Formula  Space group  Case  Method  Remark  γ$_{surf}$ [J m⁻²]
Co3 Ni2 Pt1  #156  (11-20) face, 3.8 Å film  EAM (force field)  -  2.36
Co1 Ni5 Pd2  #71  (001) face, 15.0 Å film  r²SCAN  -  2.13
Ag1 Ca3 In2  #123  (110) face, 10.5 Å film  PET-OMAD-S (machine-learned potential)  -  0.55
WSTe  F-43m  (001) surface, 5.1 Å film  GGA-PBEsol  -  0.63
Pb3 S2 Se1  #11  (010) face, 4.2 Å film  r²SCAN  -  0.22
Bi2 Na1 Nb1 O6  #14  (010) face, 6.0 Å film  HSE  -  0.42
V3W  Fm-3m  (110) surface, 4.3 Å film  r2SCAN+SOC  doubtful: it includes the strain energy of another functional's geometry  2.93
Bi2Te2Se  P21/m  (010) surface, 10.8 Å film  TM  doubtful: it includes the strain energy of another functional's geometry  0.36
Cu1 Ge2 P3  #44  (010) face, 11.3 Å film  r²SCAN  -  0.94
Pd1 V4  #69  (100) face, 9.2 Å film  WC  doubtful: it includes the strain energy of another functional's geometry  2.71
PdSbF6  Fm-3m  (001) surface, 12.5 Å film  PET-MAD-S 1.6 (machine-learned potential)  -  0.12
Pt2 Sr1 Zr1  #123  (110) face, 4.8 Å film  r2SCAN+SOC  doubtful: it includes the strain energy of another functional's geometry  0.92
La2 O6 Sn1 Sr1  #14  (001) face, 9.0 Å film  r2SCAN+D3(BJ)  -  1.05
Nb2 Te3  #11  (010) face, 7.2 Å film  PET-OMAD-S (machine-learned potential)  -  0.77
Au1 C2 Ti4 Zn1  #187  (11-20) face, 6.1 Å film  GGA-PBEsol  -  2.24
YPt2Si  Pnma  (100) surface, 10.9 Å film  HSE  doubtful: it includes the strain energy of another functional's geometry  1.94